{"formula": "CdI2-type silicon disulfide", "xc": "r2SCAN+rVV10", "theoretical E_g (direct) [eV]": 2.31}
{"formula": "Nb13In3", "sg": "Fm-3, #202", "xc": "r2SCAN", "magnetic moment [Bohr magnetons per atom]": 0.00}
{"formula": "barium dititanate", "sg": "C2, #5", "xc": "r2SCAN", "lattice contribution to the thermal conductivity at room temperature, maximized over direction (Boltzmann equation, r2SCAN functional) [W/m·K]": 3.09}
{"formula": "CaPdF4", "sg": "I4/mcm, #140", "xc": "r2SCAN+rVV10", "E_f [eV/atom]": -2.85}